Calculated properties

crystal, space group, functional, result
Ba₂Pt₃AgZn₄, "P4̄m2, tetragonal", DFT (r2SCAN), field gradient Vzz (Ba) 2.63 ×10²¹ V/m²; field gradient's asymmetry (Ba) 0.62; quadrupole coupling size (Ba) 15.0 MHz; highest NQR line (Ba) 7.97 MHz; field gradient Vzz (Ag) 12.7 ×10²¹ V/m²; field gradient's asymmetry (Ag) 0.00
Ti₂In₂C, "R3̄m, rhombohedral", DFT (r2SCAN), field gradient Vzz (Ti) 2.48 ×10²¹ V/m²; field gradient's asymmetry (Ti) 0.00; quadrupole coupling size (Ti) 14.8 MHz; highest NQR line (Ti) 3.17 MHz; field gradient Vzz (In) -19.8 ×10²¹ V/m²; field gradient's asymmetry (In) 0.00
TiZnInGa, "Pmmm, orthorhombic", DFT (r2SCAN), field gradient Vzz (Ti) 0.40 ×10²¹ V/m²; field gradient's asymmetry (Ti) 0.24; quadrupole coupling size (Ti) 2.37 MHz; highest NQR line (Ti) 0.504 MHz; field gradient Vzz (Zn) 4.26 ×10²¹ V/m²; field gradient's asymmetry (Zn) 0.24
Ba₅PdAu₂N, "Cmc2₁, orthorhombic", DFT (r2SCAN), field gradient Vzz (N) -1.29 ×10²¹ V/m²; field gradient's asymmetry (N) 0.39; quadrupole coupling size (N) 0.636 MHz; highest NQR line (N) 0.539 MHz
Tl₂AcScTe₄, "P2/m, monoclinic", r²SCAN+rVV10, field gradient Vzz (Sc) -0.79 ×10²¹ V/m²; field gradient's asymmetry (Sc) 0.90; quadrupole coupling size (Sc) 4.18 MHz; highest NQR line (Sc) 0.817 MHz; field gradient Vzz (Ac) -7.56 ×10²¹ V/m²; field gradient's asymmetry (Ac) 0.54
Sc7Mg2Co2, Imm2, DFT (r2SCAN), field gradient Vzz (Co) -4.50 ×10²¹ V/m²; field gradient's asymmetry (Co) 0.80; quadrupole coupling size (Co) 45.7 MHz; highest NQR line (Co) 9.11 MHz
C₁₇H₁₅NO₂S, "P1̄, triclinic", r²SCAN+rVV10, field gradient Vzz (N) -6.72 ×10²¹ V/m²; field gradient's asymmetry (N) 0.50; quadrupole coupling size (N) 3.32 MHz; highest NQR line (N) 2.91 MHz; field gradient Vzz (S) -25.0 ×10²¹ V/m²; field gradient's asymmetry (S) 0.69
TlInSiF₆, "P3m1, trigonal", DFT (r2SCAN), field gradient Vzz (Si) 0.23 ×10²¹ V/m²; field gradient's asymmetry (Si) 0.00
Cs₃RhI₆, "C2/m, monoclinic", r²SCAN+rVV10, field gradient Vzz (Rh) 2.05 ×10²¹ V/m²; field gradient's asymmetry (Rh) 0.22
SrCo6As4, P-6m2, DFT (r2SCAN), field gradient Vzz (Sr) -3.25 ×10²¹ V/m²; field gradient's asymmetry (Sr) 0.06; quadrupole coupling size (Sr) 23.9 MHz; highest NQR line (Sr) 3.99 MHz
CaNi2Al5, Immm, DFT (r2SCAN), field gradient Vzz (Ca) 2.89 ×10²¹ V/m²; field gradient's asymmetry (Ca) 0.16; quadrupole coupling size (Ca) 2.85 MHz; highest NQR line (Ca) 0.609 MHz; field gradient Vzz (Ni) 1.16 ×10²¹ V/m²; field gradient's asymmetry (Ni) 0.04
InSbSe2, R-3m, r²SCAN+rVV10, field gradient Vzz (In) -1.41 ×10²¹ V/m²; field gradient's asymmetry (In) 0.00; quadrupole coupling size (In) 26.4 MHz; highest NQR line (In) 4.39 MHz; field gradient Vzz (Sb) -1.74 ×10²¹ V/m²; field gradient's asymmetry (Sb) 0.00
Zr₆InGa, "P4/mmm, tetragonal", DFT (r2SCAN), field gradient Vzz (In) 0.59 ×10²¹ V/m²; field gradient's asymmetry (In) 0.00; quadrupole coupling size (In) 10.9 MHz; highest NQR line (In) 1.82 MHz; field gradient Vzz (Ga) -0.48 ×10²¹ V/m²; field gradient's asymmetry (Ga) 0.00
BiIn₂GaS₆, "P2₁/m, monoclinic", r²SCAN+rVV10, field gradient Vzz (Bi) -22.7 ×10²¹ V/m²; field gradient's asymmetry (Bi) 0.75; quadrupole coupling size (Bi) 232 MHz; highest NQR line (Bi) 36.8 MHz; field gradient Vzz (Ga) 3.64 ×10²¹ V/m²; field gradient's asymmetry (Ga) 0.73
KMnHP3O10, P-1, r²SCAN+U, field gradient Vzz (K) 2.36 ×10²¹ V/m²; field gradient's asymmetry (K) 0.49; quadrupole coupling size (K) 3.43 MHz; highest NQR line (K) 1.79 MHz
La₂Ir₄InAs₃, "P4̄m2, tetragonal", DFT (r2SCAN), field gradient Vzz (La) 6.77 ×10²¹ V/m²; field gradient's asymmetry (La) 0.75; quadrupole coupling size (La) 33.7 MHz; highest NQR line (La) 6.80 MHz; field gradient Vzz (In) -15.6 ×10²¹ V/m²; field gradient's asymmetry (In) 0.00